{"formula": "amorphous In-Zn mixed oxide with a molar In-to-Zn ratio of 1:5", "case": "O atom (neighbours Zn at 1.89 Å (which has 4 O), Zn at 1.92 Å (4 O), Zn at 1.95 Å (4 O), Zn at 2.39 Å (5 O)), quenched sample no. 2, free of defects, convolved with a 1 eV broadening function, energies calibrated on the observed peak of ZnO", "xc": "LAK with a full core hole on r²SCAN geometries", "remark": "such values missed their lab check; a learned potential made the glass", "photon energy at which the O K-edge absorption cross section first reaches 0.25 Mb [eV]": 531.71, "centre of gravity of the oxygen K-edge X-ray absorption spectrum over 528–548 eV [eV]": 538.41, "1st peak energy in O K-XANES (of 2 peaks) [eV]": 533.9, "O K-edge NEXAFS peak energy (2nd peak out of 2) [eV]": 537.3}